DFT results

Interstitial B in Ta3N5 (Cmcm) was studied in r2SCAN, where its QTAIM charge of the B atom with the defect in the +3 charge state equals 2.26 e.